Computed values

Task: estimate the Boltzmann equation in r2SCAN result for ordered Sn0.5Si3.5N5 [P2_1/m, no. 11] (temperature: 300).
Answer: orientation-averaged phonon thermal conductivity at 300 K from r²SCAN Boltzmann transport calculations 36.97 W/m-K, mode-averaged phonon linewidth normalized by frequency at 300 K with the r2SCAN meta-GGA 0.4 % and r2SCAN BTE coherent share of κ_lat at 300 K 0.92 %

Q: What does Boltzmann equation in r2SCAN give for Bi2O7Ti2 [P2_1, no. 4] (temperature: 300)?
A: The orientation-averaged phonon thermal conductivity at 300 K from r²SCAN Boltzmann transport calculations is 1.37 W/m-K, the smallest principal value of the lattice thermal conductivity tensor at 300 K from the Boltzmann transport equation with r²SCAN is 1.10 W/m-K, the ratio of maximum to minimum directional lattice thermal conductivity at 300 K from the Boltzmann transport equation with the r2SCAN functional is 1.68, the mode-averaged phonon linewidth normalized by frequency at 300 K with the r2SCAN meta-GGA is 5.9 % and the proportion of the phonon thermal conductivity due to interband tunnelling at 300 K in r2SCAN is 63 %.

Task: estimate the Boltzmann equation in r2SCAN result for Cu2SiTe3 [Pnma] (temperature: 300).
Answer: orientation-averaged phonon thermal conductivity at 300 K from r²SCAN Boltzmann transport calculations 1.76 W/m-K, smallest principal value of the lattice thermal conductivity tensor at 300 K from the Boltzmann transport equation with r²SCAN 1.65 W/m-K, ratio of maximum to minimum directional lattice thermal conductivity at 300 K from the Boltzmann transport equation with the r2SCAN functional 1.18, mean relative phonon linewidth at 300 K (BTE, r2SCAN) 2.81 % and r2SCAN BTE coherent share of κ_lat at 300 K 6.85 %

Q: What does Boltzmann equation in r2SCAN+D4 give for AsGeSi [R-3m, no. 166] (temperature: 300)?
A: The orientation-averaged phonon thermal conductivity at 300 K from r²SCAN Boltzmann transport calculations is 38.03 W/m-K, the smallest principal value of the lattice thermal conductivity tensor at 300 K from r²SCAN with van der Waals interactions is 3.07 W/m-K, the ratio of maximum to minimum directional lattice thermal conductivity at 300 K from the Boltzmann transport equation with the r2SCAN functional is 18.09, the r2SCAN+vdW average phonon linewidth-to-frequency ratio at 300 K is 0.4 % and the r2SCAN BTE coherent share of κ_lat at 300 K is 0.26 %.

Task: estimate the Boltzmann equation in r2SCAN result for GaSi2PO2N4 [P1] (temperature: 300).
Answer: orientation-averaged phonon thermal conductivity at 300 K from r²SCAN Boltzmann transport calculations 45.69 W/m-K, r2SCAN phonon thermal conductivity κph in the direction of poorest heat conduction at 300 K 38.4 W/m-K, ratio of maximum to minimum directional lattice thermal conductivity at 300 K from the Boltzmann transport equation with the r2SCAN functional 1.31, mean relative phonon linewidth at 300 K (BTE, r2SCAN) 0.54 % and r2SCAN BTE coherent share of κ_lat at 300 K 0.21 %

Q: What does Boltzmann equation in r2SCAN give for Be2O4Si [I-42d, no. 122] (temperature: 300)?
A: The orientation-averaged phonon thermal conductivity at 300 K from r²SCAN Boltzmann transport calculations is 85.18 W/m-K, the smallest principal value of the lattice thermal conductivity tensor at 300 K from the Boltzmann transport equation with r²SCAN is 84.30 W/m-K, the ratio of maximum to minimum directional lattice thermal conductivity at 300 K from the Boltzmann transport equation with the r2SCAN functional is 1.02, the mean relative phonon linewidth at 300 K (BTE, r2SCAN) is 0.31 % and the r2SCAN BTE coherent share of κ_lat at 300 K is 0.72 %.

Q: What does Boltzmann equation in r2SCAN give for normal spinel Mg2O4Sn (temperature: 300)?
A: The orientation-averaged phonon thermal conductivity at 300 K from r²SCAN Boltzmann transport calculations is 27.70 W/m-K, the r2SCAN phonon thermal conductivity κph in the direction of poorest heat conduction at 300 K is 27.7 W/m-K, the ratio of maximum to minimum directional lattice thermal conductivity at 300 K from the Boltzmann transport equation with the r2SCAN functional is 1.00, the mean relative phonon linewidth at 300 K (BTE, r2SCAN) is 1.17 % and the r2SCAN BTE coherent share of κ_lat at 300 K is 4.02 %.

Q: What does Boltzmann equation in r2SCAN+rVV10 give for SSe2 [C2, no. 5] (temperature: 300)?
A: The orientation-averaged phonon thermal conductivity at 300 K from r²SCAN Boltzmann transport calculations is 1.77 W/m-K, the smallest principal value of the lattice thermal conductivity tensor at 300 K from the Boltzmann transport equation with r²SCAN is 0.63 W/m-K, the ratio of maximum to minimum directional lattice thermal conductivity at 300 K from the Boltzmann transport equation with the r2SCAN functional is 6.06, the mean relative phonon linewidth at 300 K (BTE, r2SCAN) is 3.00 % and the r2SCAN BTE coherent share of κ_lat at 300 K is 3.00 %.